DFT results

r²SCAN+rVV10 run on chalcopyrite MgGeAs2 finished: volume = 24.4 Å³ per atom
HSE run on hexagonal HfSi (hafnium silicide) (#194) (remark: doubtful: it includes the strain energy of another functional's geometry) finished: energy relative to the Cmcm structure = 685.2 meV/atom
evGW0@r²SCAN run on rhombohedral CdGaAsSe (#160) finished: calculated smallest direct gap = 1.232 eV
RPA@r²SCAN run on cubic RuRhInSn intermetallic (#216) finished: energy of formation = -0.30 eV per atom
LDA run on monoclinic RuAlO4 (ruthenium aluminum oxide) (#14) finished: net moment = 0.10 μB per atom
TASK run on ZnWO4 (P2/c) finished: calculated smallest direct gap = 3.785 eV
EV93 run on rhombohedral RbCa2O6At (#148) finished: calculated smallest direct gap = 1.754 eV
r²SCAN run on triclinic Pb3SiGe8 (#1) finished: density = 6.378 g/cm³, mean distance to the nearest neighbour = 2.507 Å, lattice constant a = 7.326 Å, lattice constant b = 7.329 Å, lattice constant c = 7.329 Å, mean distance from Pb to its 4 nearest neighbours = 2.712 Å
HSE run on orthorhombic ordered Zn0.5Cd0.5S (#26) finished: calculated band gap = 2.65 eV
r²SCAN+D3(BJ) run on B-type Y2O3 finished: mean electronic relative permittivity = 4.035, long-wavelength refractive index (mean over directions) = 2.009 [measured: refractive index 1.97 (B, at 589 nm); Y2O3 (Ia-3): electronic permittivity 3.72 (square of refractive index)]
HSE run on CdCuTeF (P4/nmm) (remark: without LO-TO splitting) finished: top optical phonon = 273 cm⁻¹
BEEF-vdW run on hexagonal CrS (chromium sulfide) (#194) (remark: not the ground state) finished: lowest optical phonon at the zone centre (negative if imaginary) = 145.6 cm⁻¹
SevenNet-0 (machine-learned potential) run on Mg2Cd5Se2Te5 (R3m) finished: bulk modulus = 36 GPa
GFN1-xTB (tight binding) run on tetragonal CGe2Si5 (#121), [110], [001] shear strain component = +0.75% finished: lowest optical phonon at the zone centre (negative if imaginary) = 134.9 cm⁻¹
r²SCAN+D3(BJ) run on hexagonal BiSeBr (#186) finished: lowest optical phonon at the zone centre (negative if imaginary) = 18.17 cm⁻¹
HSE run on monoclinic HgN2 (mercury nitride) (#12) finished: calculated smallest direct gap = 1.892 eV
PET-OMat-S (machine-learned potential) run on Ca2Au (Cmce), -1% uniaxial strain along [100] finished: volume = 34.6 Å³ per atom
r²SCAN run on Ba2AgP (R-3m) finished: hole mass (harmonic mean over directions) = 1.105 m_e
r²SCAN run on orthorhombic Ag3PSe4 (#31) finished: energy of formation = -0.16 eV per atom
HSE run on rhombohedral CaZnAl2 intermetallic (#166) finished: energy of formation = -0.14 eV per atom
HSE run on tetragonal ReAlGe (rhenium aluminum germanide) (#129), with the lattice vectors of ReAlSi finished: calculated smallest direct gap = 1.500 eV
r²SCAN run on Y2ScCu3O6 (C2/m) (remark: without LO-TO splitting) finished: top optical phonon = 687 cm⁻¹
SCAN run on tetragonal Rb2Na2SeTe (#99) finished: calculated band gap = 2.43 eV
r²SCAN run on trigonal Mg2HgZnS4 (magnesium mercury zinc sulfide) (#156) finished: hole mass (harmonic mean over directions) = 0.507 m_e